crystal; system; method; remark; result
C on O's site with added H near the interface of amorphous SiO2 on amorphous InGaZnO4; 1.7 Å into the amorphous InGaZnO4 from interface 1; HSE06; "one site in one model; a metastable level; includes a wider rearrangement of the stack; this method missed its lab check"; transition level above valence band of amorphous InGaZnO4 (+2/+1) 2.19 eV
V_O–N complex near the a-Al2O3/a-InGaZnO4 interface; 2.0 Å into the a-Al2O3 from interface 2; TASK; "one site in one model; the glass itself may hold the carrier; the same calculation in HSE06 missed its lab check"; transition level above valence band of amorphous InGaZnO4 (+1/0) 0.92 eV
interstitial O near the interface of amorphous HfO2 on amorphous InGaZnO4; 6.1 Å into the amorphous InGaZnO4 from interface 1, bonded to 1 In + 1 O + 1 Zn at charge 0, bonded to 3 Ga + 1 In at charge -2; TASK; "one site in one model; a metastable level in HSE06; the glass itself may hold the carrier; the same calculation in HSE06 missed its lab check"; transition level above valence band of amorphous InGaZnO4 (-1/-2) 0.05 eV